compound  space group  system  functional  result
C$_{8}$H$_{6}$O$_{2}$  P2$_{1}$/c  -  HSE06+D3(BJ)  calculated direct gap E$_{g}$,dir 3.776 eV; polycrystalline Poisson's ratio ν (Hill average) 0.276
La$_{2}$Si$_{2}$O$_{7}$  C2/m  -  vdW-DF-cx  calculated direct gap E$_{g}$,dir 4.699 eV
C$_{26}$H$_{16}$O$_{2}$  P2$_{1}$/c  ε$_{biax}$ = +3% in the (010) plane  r²SCAN+D3(BJ)  calculated direct gap E$_{g}$,dir 2.024 eV
monoclinic tetrathiafulvalene (C$_{6}$H$_{4}$S$_{4}$)  -  -  GW (G0W0@r²SCAN)  calculated direct gap E$_{g}$,dir 3.137 eV